{"compound": "Ta3VSb12O32", "space_group": "No. 1", "method": "DFT-r2SCAN", "volume [A^3/atom]": 13}
{"compound": "SrHo2Te4", "space_group": "R-3m", "method": "DFT-HSE06", "remark": "4f levels left out", "calculated Eg^dir [eV]": 2.43, "calculated band gap with SOC [eV]": 1.47}
{"compound": "TaNbSi", "space_group": "No. 69", "system": "(101) surface", "method": "DFT-r2SCAN", "remark": "on (101), next to Nb", "energy barrier for dissociating gaseous CH4 on the surface (r²SCAN) [eV]": 0.05, "r2SCAN activation energy for dissociation of adsorbed CH4 [eV]": 0.37, "r2SCAN TS energy for CH4 dissociation relative to the gas-phase molecule and clean surface [eV]": 0.05}
{"compound": "GeSi2O6", "space_group": "No. 15", "method": "r2SCAN+rVV10", "bulk modulus B [GPa]": 32}